Calculated properties

[DFT (r2SCAN)] BGa₂InP₄ in R3m (remark: without LO-TO splitting): highest Γ-point phonon frequency = 725 cm⁻¹
[r2SCAN+D3(BJ)] Li2HfI6 in P-31m (remark: doubtful): electron band mass = 1.94 m_e